DFT results

Compound	Space group	Theory	Result
Y6In2N	Fm-3m	r2SCAN meta-GGA	electrons per atom (filled shells, N 2p) 4.1; band centre from the Fermi level (filled shells, N 2p) -4.45 eV
Cs2Sc2ZrS6	C2/m	r2SCAN+rVV10	hole mass (along a) 0.46 m_e; hole mass (along b) 0.49 m_e; hole mass (normal to the ab plane) 44 m_e